Calculated properties

[DFT (r2SCAN)] PtCu2Ni4 (space group P-1): avg. distance from Cu to its 12 NNs = 2.542 Å
[SevenNet-l3i5+D3(BJ) (machine-learned potential)] Sr2ScBiO6 (space group R-3): atomic volume = 14.1 Å3/atom
[DFT (r2SCAN)] InGa2P2Sb (space group Cm), (010) surface, 8.2 Å film: ionization potential (IP) = 5.30 eV
[hybrid DFT (HSE06)] Zr4C3P (space group P63/mmc), neutral H interstitial, simulation box of 48 atoms: density of states within about 0.4 eV of the Fermi energy = 0.160 states/eV per atom
[DFT-PBEsol] ordered Hf0.5Zr0.5Ga3 (space group P4/mmm), neutral Ga monovacancy (next to 8 Ga, 2 Hf and 2 Zr), pure-element reservoirs, 32-atom supercell (remark: doubtful): defect formation energy = 0.50 eV
[EV93] MgNi2H3 (space group Cmce): density of states within about 0.4 eV of the Fermi energy = 0.291 states/eV per atom
[hybrid DFT (HSE06)] Ni5Cu (space group P4/mmm), (110)-oriented surface, slab thickness = 5.2 Å: calculated bandgap energy = 0.00 eV
[r²SCAN+D3(BJ)-ATM] MgSc2SnO6 (space group P-3m1), (10-10)-oriented surface, slab thickness = 8.7 Å: ionization potential (IP) = 5.51 eV
[hybrid DFT (HSE06)] MnFeSi2 (space group P21), neutral H interstitial, 32-atom cell, from the pure elements (remark: doubtful: it includes the strain energy of another functional's geometry): defect formation energy = 0.93 eV
[DFT (r2SCAN)] Pd2InSb (space group P-6m2), Sn substitutional on In, 1 out of 8: unit-cell edge length a = 4.105 Å, c lattice constant = 5.547 Å, mean distance between the dopant and its 6 nearest neighbours = 2.732 Å, volume change per atom = 0.077 %
[r²SCAN+D3(BJ)] SrLaPt2P2 (space group P63/mmc), neutral O interstitial, simulation box of 36 atoms: density of states within about 0.4 eV of the Fermi energy = 0.276 states/eV per atom
[EAM (force field)] Zr5Fe4Co (space group P4/mmm), (110)-oriented surface, slab thickness = 8.8 Å: surface formation energy = 2.28 J/m2